Compound, Space group, Functional, Reflectance (450 nm) [%], Reflectance (550 nm) [%], Reflectance (633 nm) [%], Reflectance (650 nm) [%]
CaAu2Zn2Ga, P-3m1, DFT-r2SCAN, 74, 72, 69, 68
Fe₃InSn₅, P6/mmm, DFT-r2SCAN, 65, 65, 62, 63
Sr₂GaSi₃, Pmm2, DFT-r2SCAN, 37, 28, 27, 31
Cu₃Co₃Se₈, R-3m, DFT-r2SCAN, 42, 49, 47, 46
Sr₂Ir₃AgSb₄, P-4m2, DFT-r2SCAN, 34, 41, 49, 51
LaMg₂Ru, Pnma, DFT-r2SCAN, 52, 53, 50, 50
Zr2Fe2Ga, P4/mbm, DFT-r2SCAN, 53, 55, 55, 55
Ca₂Mg₆Zn, C2/m, DFT-r2SCAN, 73, 75, 80, 80